r2SCAN molecular dynamics predicts that one impact of a neutral 5 eV Cl atom on (2×1)-reconstructed silicon (100) surface with one bromine atom bonded to each dimer atom (at normal incidence onto a 0 K slab, aimed 0.1 Å from the highest Si, flight line 0.77 Å from Br (height 2.1 Å above the top) and 0.10 Å from Si (at the top)) (remark: one trajectory, not a mean) has a Cl projectile depth at deepest penetration (from the topmost host atom, positive downward) of -3.56 Å, a projectile–Br distance of closest approach of 1.85 Å, an energy of the most energetic Si recoil in the target of 0.24 eV and an energy of the most energetic Br recoil in the target of 2.82 eV.